Calculated properties

Task: estimate the harmonic transition-state theory on RPBE//rev-vdW-DF2 result for the step Rh(1,5-COD)(Cp)* ⟶ Rh(cyclo[CCH₂CH₂CHCHCH₂CH₂CH])(Cp)* + H* on the (100) surface of Rh (cod: 1,5-cyclooctadiene) (remark: only an estimate, as no saddle converged).
Answer: log10 kf(200 °C) in s⁻¹ 3.3, log10 kf(300 °C) in s⁻¹ 4.8, log10 kf(400 °C) in s⁻¹ 5.9 and log₁₀ of the surface reaction probability per collision from the gas phase at 300 °C -10.3

Q: What does harmonic transition-state theory on RPBE//rev-vdW-DF2 give for Al(CH₃)₃* → Al(CH₃)₂* + CH₃* on N(CH₃)₂/Mo(321) (N(CH₃)₂ precoverage = 3.6 nm⁻²) (1.11 nm² surface supercell) (remark: the layer rearranges into a higher form than its reference, and a lower one may exist; an adsorbed state may be short-lived; it may split as it lands; may be too fast, as any rise to the separated fragments isn't counted; the reactant is unbound in this method, so this means little)?
A: The log10 kf(200 °C) in s⁻¹ is 12.1, the log10 kf(300 °C) in s⁻¹ is 12.2 and the log10 kf(400 °C) in s⁻¹ is 12.4.

Q: What does harmonic transition-state theory on r2SCAN+rVV10//rev-vdW-DF2 give for the reaction Ru(CH2CHCHCH2)(PhEt)* + O* → Ru(CH2CHCHCH2)* + cyclo[C(CH2CH3)CH(O)CHCHCHCH]* on Ru(10-11) (PhEt: ethylbenzene) (remark: the same calculation in rev-vdW-DF2 missed its lab check on barriers; an adsorbate's ring lies on the surface, and has nearly left its metal; a lower path, on which other bonds change too, may exist; further bonds break past the saddle)?
A: The log₁₀(k1/s⁻¹), forward step, per site with θ = 1 for each adsorbed reactant, T = 200 °C is -28.4, the log₁₀(k1/s⁻¹), forward step, per site with θ = 1 for each adsorbed reactant, T = 300 °C is -20.9 and the log₁₀(k1/s⁻¹), forward step, per site with θ = 1 for each adsorbed reactant, T = 400 °C is -15.6.

Q: What does harmonic transition-state theory on optB88-vdW//rev-vdW-DF2 give for CH₃NC(CH₃)NCH₂(ads) → CH₃NC(CH₃)NCH(ads) + H(ads) on Al-terminated NiAl(100) (remark: the same calculation in rev-vdW-DF2 missed its lab check on barriers)?
A: The log10 kf(200 °C) in s⁻¹ is 3.4, the log10 kf(300 °C) in s⁻¹ is 5.0, the log10 kf(400 °C) in s⁻¹ is 6.1, the log10(k_rev/s⁻¹) at 300 °C, per site at unit coverages is 6.3 and the log₁₀ of the surface reaction probability per collision from the gas phase at 300 °C is 0.0.

Q: What does harmonic transition-state theory on optB88-vdW//rev-vdW-DF2 give for SiF₂I₂* → SiF₂I* + I* on Si/Ti-terminated Ti₅Si₃(0001) (remark: the same calculation in rev-vdW-DF2 missed its lab check on barriers; the program warned about an electronic state; an adsorbate has partly split; it probably has a faster way to split)?
A: The log10 kf(200 °C) in s⁻¹ is 11.2, the log10 kf(300 °C) in s⁻¹ is 11.5 and the log10 kf(400 °C) in s⁻¹ is 11.7.

Task: estimate the harmonic transition-state theory on RPBE//rev-vdW-DF2 result for CpAl(N(CH₃)₂)(ads) → Al(N(CH₃)₂)(ads) + Cp(ads) on the Al/Ru-terminated (110) surface of RuAl (remark: an adsorbate's ring lies on the surface, and has nearly left its metal).
Answer: log10 kf(200 °C) in s⁻¹ 13.0, log10 kf(300 °C) in s⁻¹ 13.1 and log10 kf(400 °C) in s⁻¹ 13.1

Task: estimate the harmonic transition-state theory on optB88-vdW//rev-vdW-DF2 result for the elementary step SiCl₃CH₂CHCH₂* → CH₂CHCH₂* + SiCl₃* over (Ni,Si)-terminated NiSi(010) indexed with b < a < c (remark: the same calculation in rev-vdW-DF2 missed its lab check on barriers; DFT didn't follow the whole path).
Answer: log10 kf(200 °C) in s⁻¹ 1.7, log10 kf(300 °C) in s⁻¹ 3.5, log10 kf(400 °C) in s⁻¹ 4.8, log10(k_rev/s⁻¹) at 300 °C, per site at unit coverages 1.7 and log₁₀ of the surface reaction probability per collision from the gas phase at 300 °C 0.0

Task: estimate the harmonic transition-state theory on optB88-vdW//rev-vdW-DF2 result for the surface reaction cyclo[CH(CH₃)CH₂CH₂CH₂CH₂]* → cyclo[C(CH₃)CH₂CH₂CH₂CH₂]* + H* over the Si-terminated (210) facet of HfSi (axes b < c < a) (remark: the same calculation in rev-vdW-DF2 missed its lab check on barriers).
Answer: log10 kf(200 °C) in s⁻¹ 1.5, log10 kf(300 °C) in s⁻¹ 3.4, log10 kf(400 °C) in s⁻¹ 4.7, log10(k_rev/s⁻¹) at 300 °C, per site at unit coverages 8.7 and log₁₀ of the surface reaction probability per collision from the gas phase at 300 °C -7.0

Task: estimate the harmonic transition-state theory on RPBE//rev-vdW-DF2 result for SiF₂I₂* dissociation to SiF₂I* and I* on Mo/Si-terminated t-MoSi₂(110).
Answer: log10 kf(200 °C) in s⁻¹ 12.7, log10 kf(300 °C) in s⁻¹ 12.7, log10 kf(400 °C) in s⁻¹ 12.6, log10(k_rev/s⁻¹) at 300 °C, per site at unit coverages 2.1 and log₁₀ of the surface reaction probability per collision from the gas phase at 300 °C 0.0

Q: What does harmonic transition-state theory on optB88-vdW//rev-vdW-DF2 give for the reaction Ir(hfac)(CO)2* → Ir(hfac)(CO)* + CO* on Ir(211) precovered with 7.7 O per nm² (1.82 nm² cell, hfac: hexafluoroacetylacetonate) (remark: the same calculation in rev-vdW-DF2 missed its lab check on clean surfaces' barriers; the barrier may be far too high, as the path may not begin at the reactant's lowest pose; may be too fast, as any rise to the separated fragments isn't counted)?
A: The log10 kf(200 °C) in s⁻¹ is 3.9, the log10 kf(300 °C) in s⁻¹ is 5.6, the log10 kf(400 °C) in s⁻¹ is 6.8 and the log10 of the reactive sticking probability at 300 °C, assuming no blocking by the layer is -0.1.

Task: estimate the harmonic transition-state theory on r2SCAN+rVV10//rev-vdW-DF2 result for the reaction AlI3* → AlI2* + I* on Al-terminated γ-TiAl(110) precovered with 8.8 Cl per nm² (1.37 nm² surface supercell) (remark: the same calculation in rev-vdW-DF2 missed its lab check on clean surfaces' barriers; the surface itself rearranges; the layer rearranges into a higher form than its reference, and a lower one may exist; the layer has a lower arrangement that the search missed; the search may have missed a lower arrangement of the layer; may include a further rebuilding of the surface; the layer is metastable; the slab's lower magnetic state isn't used; may be too fast, as any rise to the separated fragments isn't counted).
Answer: log10 kf(200 °C) in s⁻¹ 5.5, log10 kf(300 °C) in s⁻¹ 6.8 and log10 kf(400 °C) in s⁻¹ 7.6

Task: estimate the harmonic transition-state theory on RPBE//rev-vdW-DF2 result for the reaction HfCp2(NH)Cl2* → Hf(HCl)Cp2NCl* on Hf/N-terminated HfN(100) (remark: the path's real top is probably higher; probably too high; only an estimate, as no saddle converged).
Answer: log10 kf(200 °C) in s⁻¹ -19.3, log10 kf(300 °C) in s⁻¹ -13.4, log10 kf(400 °C) in s⁻¹ -9.2 and log10 kb(300 °C) in s⁻¹, backward reaction 3.1

Q: What does harmonic transition-state theory on rev-vdW-DF2 give for the surface reaction SiH₂Cl₂(ads) → SiHCl₂(ads) + H(ads) on ScSi(010) with mixed Sc/Si termination (c < a < b) (remark: this method missed its lab check on barriers; a much lower path may exist; it probably has a faster way to split; DFT didn't follow the whole path; a reactant or product has no intact minimum)?
A: The log10 kf(200 °C) in s⁻¹ is -4.4, the log10 kf(300 °C) in s⁻¹ is -1.4, the log10 kf(400 °C) in s⁻¹ is 0.7 and the log₁₀ of the surface reaction probability per collision from the gas phase at 300 °C is 0.0.

Task: estimate the harmonic transition-state theory on optB88-vdW//rev-vdW-DF2 result for the reaction ZrCp2* → Zr(Cp)* + (Cp)* on Al-terminated D023-ZrAl3(110) (remark: the same calculation in rev-vdW-DF2 missed its lab check on barriers; the saddle is mainly another motion than the bond's breaking).
Answer: log10 kf(200 °C) in s⁻¹ 10.3, log10 kf(300 °C) in s⁻¹ 10.8, log10 kf(400 °C) in s⁻¹ 11.1 and log10(k_rev/s⁻¹) at 300 °C, per site at unit coverages 6.1

Task: estimate the harmonic transition-state theory on optB88-vdW//rev-vdW-DF2 result for SiCl₃CH₃* → CH₃* + SiCl₃* on Si-terminated Mo₅Si₃(110) (remark: the same calculation in rev-vdW-DF2 missed its lab check on barriers; a lower path, on which other bonds change too, may exist; only an estimate, as no saddle converged).
Answer: log10 kf(200 °C) in s⁻¹ -2.2, log10 kf(300 °C) in s⁻¹ 0.3, log10 kf(400 °C) in s⁻¹ 2.0, log10(k_rev/s⁻¹) at 300 °C, per site at unit coverages -3.6 and log₁₀ of the surface reaction probability per collision from the gas phase at 300 °C -11.6

Task: estimate the harmonic transition-state theory on RPBE//rev-vdW-DF2 result for the reaction CH2CHCO* → CHCHCO* + H* on Ni(111).
Answer: log10 kf(200 °C) in s⁻¹ 8.8, log10 kf(300 °C) in s⁻¹ 9.6, log10 kf(400 °C) in s⁻¹ 10.2 and log10(k_rev/s⁻¹) at 300 °C, per site at unit coverages 8.0

Task: estimate the harmonic transition-state theory on rev-vdW-DF2 result for the reaction Si2H6* → SiH3SiH2* + H* on Si-terminated MnP-type RhSi(011) (axes b < a < c) precovered with 4.4 PF3 per nm² (1.58 nm² surface supercell) (remark: this method missed its lab check on clean surfaces' barriers; an adsorbed state may be short-lived).
Answer: log10 kf(200 °C) in s⁻¹ 10.3, log10 kf(300 °C) in s⁻¹ 10.4, log10 kf(400 °C) in s⁻¹ 10.5 and log10(k_rev/s⁻¹) at 300 °C, per site at unit coverages 9.4

Task: estimate the harmonic transition-state theory on RPBE//rev-vdW-DF2 result for the reaction O2* → 2 O* on Al/Cu-terminated η2-CuAl(001) (axes b < c < a) (remark: the saddle has no imaginary mode on a rigid slab; it probably has a faster way to split; the saddle is mainly another motion than the bond's breaking).
Answer: log10 kf(200 °C) in s⁻¹ 11.8, log10 kf(300 °C) in s⁻¹ 11.9, log10 kf(400 °C) in s⁻¹ 12.0, log10(k_rev/s⁻¹) at 300 °C, per site at unit coverages -20.9 and log₁₀ of the surface reaction probability per collision from the gas phase at 300 °C 0.0

Task: estimate the harmonic transition-state theory on rev-vdW-DF2 result for the reaction Al(N(CH3)2)(iPr-amd)* → Al(iPr-amd)* + N(CH3)2* on Al-terminated Ni2Al3(10-11) (iPr-amd: N,N'-diisopropylacetamidinate) (remark: this method missed its lab check on barriers).
Answer: log10 kf(200 °C) in s⁻¹ 5.2, log10 kf(300 °C) in s⁻¹ 6.5, log10 kf(400 °C) in s⁻¹ 7.4 and log10(k_rev/s⁻¹) at 300 °C, per site at unit coverages 6.0